Formula  Case  Theory  Remark  Zero-point-corrected log10 of the reverse reaction rate in s⁻¹ at 125 °C  Zero-point-corrected log10 of the reverse reaction rate in s⁻¹ at 400 °C
an O vacancy near the interface of SiO2 on Si(001)  0.1 Å into the Si from interface 1, total charge +1, reaction: Si-H-Si → Si-Si + H on a nearby anion  HSE06 + transition-state theory with a kT/h prefactor  one path at one site in one model; more than one step, with one saddle converged; the products have a lower arrangement; not checked against measurements  5.7  8.9
a Si dangling bond (backed by three C) near the interface of nitrided SiO2 on the polar faces of 4H-SiC  0.7 Å into the 4H-SiC from interface 1, the Si face, (0001), of 4H-SiC against nitrided SiO2, total charge 0, reaction: Si-H + HCl → Si-Cl + H2  RPBE + transition-state theory with a kT/h prefactor  one path at one site in one model; the products have a lower arrangement; not checked against measurements  0.2  5.6
a Ga dangling bond (backed by three N) near the interface of Si3N4 on the polar faces of Al0.25Ga0.75N  0.6 Å into the Al0.25Ga0.75N from interface 1, the metal face, (0001), of Al0.25Ga0.75N against Si3N4, total charge 0, reaction: Ga-H → bare Ga + H on a nearby anion  HISS + transition-state theory with a kT/h prefactor  one path at one site in one model; a route with other bond changes is lower; the products have a lower arrangement; not checked against measurements  2.7  7.1